Computed values

r2SCAN meta-GGA predicts that an O atom (bonded to 1 In, 1 Ga and 1 Zn; 3.99 Å from the defect) at interstitial H (charge +1; as a hydroxyl; nearest metals In at 2.6 Å, Ga at 2.7 Å, Zn at 2.7 Å, Zn at 2.8 Å and Ga at 3.0 Å) in amorphous InGaZnO4 (remark: not checked against measurements; a learned potential made the glass; without the cell's charged background, about 0.2 eV higher per unit of positive charge; with the core hole its sign may differ) has an initial-state O 1s core-level binding energy shift relative to the O average in the defect-free film of -0.12 eV and an O 1s binding energy shift without final-state effects, relative to the same atom in the absence of the defect of 0.16 eV.